Within r2SCAN, Mn2Ni3Ge (I4/mmm, no. 139) is found to have an atomic volume of 12.2 Å3/atom.

Be2CoS3 (I-4m2, no. 119) was studied in r²SCANh, where its formation enthalpy equals -1.05 eV per atom.